DFT results

At the HSE06+BSE level, Y2ZnGeN4 [I-4] shows a n(589 nm) with excitonic effects of 2.613.

At the HSE06+BSE level, Mg$_{2}$SiO$_{4}$ [No. 36] (+1.2% biaxial strain in the (001) plane) shows a n(589 nm) with excitonic effects of 1.807. Measurements on unstrained Mg2SiO4 (olivine) find a refractive index of 1.651 (at 589 nm, mean index).

According to HSE06+BSE, Ca2SSe [R-3m] (+0.75% uniaxial strain along [0001]) has a n(589 nm) with excitonic effects of 2.490.

According to HSE06+BSE, Sr3CaO4 [P-43m] has a n(589 nm) with excitonic effects of 1.933.

According to HSE06+BSE, YSbO$_{4}$ [No. 14] has a n(589 nm) with excitonic effects of 2.013.

At the HSE06+BSE level, chalcopyrite BeSiN2 [I-42d] (+2% biaxial strain in the (110) plane) shows a n(589 nm) with excitonic effects of 2.187.

According to G0W0+BSE, BeCdO$_{2}$ [No. 122] (at 3 GPa) has a n(589 nm) with excitonic effects of 2.125.

At the G0W0+BSE level, ordered Mg$_{0.75}$Zn$_{0.25}$O [No. 221] (-4.5% uniaxial strain along [111], other dimensions held) shows a n(589 nm) with excitonic effects of 1.794.